Computed values

Crystal & Symmetry & System & Theory & Remark & Result \\
\hline
Ta & Im-3m & interstitial F, under 1 bar of F2, if no compound forms & r2SCAN+rVV10 on rescaled r2SCAN geometries & not checked against measurements; beyond the dilute limit, so only a formal value & log₁₀ solubility of F (F/host atomic ratio) at 100 °C 22.3; log₁₀ solubility of F (F/host atomic ratio) at 400 °C 10.8; log₁₀ solubility of F (F/host atomic ratio) at 800 °C 5.5 \\
niobium trialuminide & #139 & F interstitial (F$_{i}$), p(F$_{2}$) = 1 bar, compound formation neglected & RPBE on rescaled r2SCAN geometries & not checked against measurements & log₁₀ solubility of F (F/host atomic ratio) at 400 °C -2.7; log₁₀ solubility of F (F/host atomic ratio) at 800 °C -3.1 \\